Simulation summary

Q: What does r2SCAN give for SrPa(BO3)2 [R-3]?
A: The absolute value of the spin moment μ<sub>S</sub> at the Pa site (SOC included) is 0.76 μ_B and the total spin mag. moment incl. SO coupling is 0.95 μB per formula unit.

Task: estimate the r2SCAN result for AuCu<sub>4</sub>Zn<sub>3</sub> [No. 51].
Answer: interband part of Im ε(ω) at a photon energy of 0.5 eV 117, interband part of Im ε(ω) at a photon energy of 0.75 eV 40, interband part of Im ε(ω) at a photon energy of 1 eV 22, interband part of Im ε(ω) at a photon energy of 1.25 eV 14, interband part of Im ε(ω) at a photon energy of 1.5 eV 10 and interband part of Im ε(ω) at a photon energy of 2 eV 6.1